Q: What does DFT (r2SCAN) give for OsRuTi₂(311) (space group Fm-3m)?
A: The work function Φ is 3.63 eV.

Task: estimate the DFT (r2SCAN) result for Sc3ZrN (space group R-3m) (remark: the magnetic order is undecided).
Answer: largest site-resolved magnetic moment 0.43 Bohr magnetons, magnetisation μ_0M 0.05 T, magnitude of the spin polarisation P at the Fermi energy 15 % and energy of the lowest non-ferromagnetic order relative to the ferromagnetic state -5 meV per magnetic atom